DFT results

Ag2BaTe2(010) slab (Pnma, orthorhombic), thickness t = 4.6 Å | r²SCAN | computed bandgap energy: 1.84 eV
Al2In2Sc3N7 (R3m, rhombohedral), point defect O_N (site 7 of 7), 14.3% O doping | HSE06 | computed HOMO-LUMO energy gap ΔEHL: 0.000 eV
Co4Pt5 (I4/mmm) | PBEsol | density of states within about 0.4 eV of the Fermi energy: 1.083 states/eV per atom | degree of spin polarisation around EF: -40.50 % | largest atomic spin magnetic moment: 1.922 Bohr magnetons
Cu6Pd (R-3m, rhombohedral), neutral point defect Pd_Cu (site 3 of 3), periodic cell with 28 atoms | LDA | density of states within about 0.4 eV of the Fermi energy: 0.313 states/eV per atom
Sc5SiSe4(100) slab (I4/m, tetragonal), thickness t = 12.8 Å | HSEsol | E_vac − EF: 2.95 eV
beta-lithium orthotantalate, point defect Pt_Li (site 3 of 3), substitution level 1/12 | WC (remark: doubtful: it includes the strain energy of another functional's geometry) | substitutional energy: 6.73 eV
Ru3Cr(001) slab (Pmmn, orthorhombic), thickness t = 13.8 Å | r²SCAN | E_vac − EF: 4.67 eV
ilmenite nickel titanium oxide (R-3, rhombohedral), point defect Si_Ni, substitution level 1/8 | HSE06 (remark: not the ground state; doubtful: it includes the strain energy of another functional's geometry) | substitutional energy: 0.47 eV
Zr2Hf3S8Te2 (P-3m1, trigonal), point defect Cl_S (site 1 of 4), substitution level 1/32 | r2SCAN+D3(BJ) | density of states within about 0.4 eV of the Fermi energy: 0.229 states/eV per atom
AgTi2Zr3(110) slab (P4/mmm, tetragonal), thickness t = 8.7 Å | WC (remark: doubtful: it includes the strain energy of another functional's geometry) | surface energy per unit area: 1.71 J m⁻²
NbTaC2 (P-1, triclinic), neutral point defect V_C (site 5 of 5), vs. pure elements, 32 atoms/cell | PET-MAD-S 1.6 (machine-learned potential) | defect formation enthalpy ΔHf: 0.41 eV
MoWS3Se (Pmn21, orthorhombic), nanosheet, 3-layer-thick film | HSE06+D3 | mean nearest-neighbour distance: 2.404 Å | distance between the outermost atomic planes: 16.02 Å | average spacing between neighboring layers: 6.382 Å